According to PET-OMat-S (machine-learned potential), tetragonal barium molybdate(VI) (+1.5% biaxial strain in the (001) plane, other dimensions held) has an energy relative to the unstrained cell of 3.052 meV/atom and a mean in-plane stress, positive in tension of 1.796 GPa. According to TPSS, Al3AsSb2 [I-4m2, tetragonal] (-3.6% biaxial strain in the (001) plane, other dimensions held) has an energy relative to the unstrained cell of 31.58 meV/atom and a mean in-plane stress, positive in tension of -5.415 GPa. According to PET-OMAD-S+D3(BJ) (machine-learned potential), AuIrS2 [R-3m, rhombohedral] (+1% uniaxial strain along [0001]) has an energy relative to the unstrained cell of 1.319 meV/atom and a uniaxial stress, positive in tension of 2.349 GPa. At the PET-OMat-S (machine-learned potential) level, SnSi4Ge2C [Cm, monoclinic] (-1.5% biaxial strain in the (001) plane) shows an energy relative to the unstrained cell of 4.213 meV/atom and a mean in-plane stress, positive in tension of -2.331 GPa.